Within r2SCAN, trigonal In2Pd4Mg3 [P-3m1, #164] is found to have a formation energy of -0.64 eV/atom.